Computed values

Q: What does rev-vdW-DF2 give for GeBi2Sb2Te7 (P-3m1) (uniaxial strain ∥ [11-20]: -4.5%)?
A: The energy difference ΔE with respect to the unstrained lattice is 11.81 meV atom⁻¹ and the stress along the uniaxial loading direction (positive for tension) is -2.620 GPa.

Q: What does PET-OMat-S (machine-learned potential) give for MoSn3S8 (R-3m) (remark: not the ground state)?
A: The bulk modulus K is 33 GPa.

Task: estimate the LDA result for ZrNiSi2 (Pmn2_1) (-0.8% biaxial strain parallel to (001)).
Answer: average volume per atom 13.6 A^3/atom

Task: estimate the PBEsol result for LaBa2Cu3O7 (Pmmm).
Answer: formation energy per atom -1.84 eV per atom

Task: estimate the SCAN result for La3YO6 (Pm) (-1% biaxial strain parallel to (001)) (remark: doubtful).
Answer: hole effective mass (harmonic mean over directions) 1.644 mₑ

In experiments on Cu2Te (phase not stated), the formation enthalpy is -10 kcal/mol (298 K).
Q: What does RPBE give for Cu2Te (Fm-3m)?
A: The formation energy per atom is 0.08 eV per atom.

Q: What does EAM (force field) give for NiW2 (Fm-3m) (remark: without LO-TO splitting)?
A: The ω_max(Γ) is 250 1/cm.

Task: estimate the PBE result for Ti2C (Fd-3m) (+3% biaxial strain parallel to (001)).
Answer: mean density of states in a window of roughly ±0.4 eV centred on EF 0.587 states/eV per atom, energy difference ΔE with respect to the unstrained lattice 13.58 meV atom⁻¹ and avg. in-plane stress (+ = tension) 5.293 GPa

Q: What does PET-OMat-S (machine-learned potential) give for PtNi3Ge2Si2 (Pm) (remark: without LO-TO splitting)?
A: The ω_max(Γ) is 387 1/cm.

Task: estimate the optB88-vdW result for SnCdZn2O4 (Pm).
Answer: formation energy per atom -1.51 eV per atom

Q: What does PBEsol give for wurtzite SiGe (P63mc) (+2.4% biaxial strain in the (11-20) plane)?
A: The average volume per atom is 22.2 A^3/atom.

Task: estimate the r2SCAN result for TaVMoSi6 (P2) (under 1.5 GPa).
Answer: calculated band gap Eg 0.00 eV

Task: estimate the PBE+D2 result for CuIn (P4/mmm) (started as Cmmm) (remark: doubtful).
Answer: average vF 11.88 10⁵ m/s

Q: What does r2SCAN give for CsLi2Sb (Fm-3m)?
A: The hole effective mass (harmonic mean over directions) is 0.260 mₑ.

Q: What does PET-MAD-S 1.6 (machine-learned potential) give for Ca4GaSb (R-3m)?
A: The C44 is 22.06 GPa.

Q: What does CHGNet 0.3.0 (machine-learned potential) give for chalcopyrite MgSiAs2 (I-42d)?
A: The average volume per atom is 23.8 A^3/atom.